| crystal | space group | case | functional | computed smallest valence-to-conduction band gap at the same k-point [eV] | experiment |
|---|---|---|---|---|---|
| ordered CdSe0.5Te0.5 | P3m1 | - | r2SCAN+rVV10 | 0.643 | - |
| wurtzite GaN | P63mc | under 1.5 GPa | HSEsol | 2.831 | GaN (wurtzite, P63mc) at ambient pressure: band gap = 3.44 eV (300 K) |
| CdI2-type PtO2 | - | ε_biax = +3.6% in the (0001) plane, all other strains zero | DFT (LDA) | 1.669 | - |
| MgCd2STe2 | Imm2 | - | DFT (LDA) | 0.650 | - |
| ordered InGa0.5Al0.5S3 | R3 | under 2 GPa | TASK | 2.313 | - |
| ordered Ge0.5Sn0.5O | Pma2 | - | HSE06@PBE | 3.079 | - |
| ordered In0.5Ga0.5Te | P-6m2 | biaxially strained by +0.8% in the (0001) plane | r2SCANh | 0.990 | - |
| Ge4SSe2Te | Pm | +3.38% shear strain between [100] and [010] | HSE06@PBE | 1.080 | - |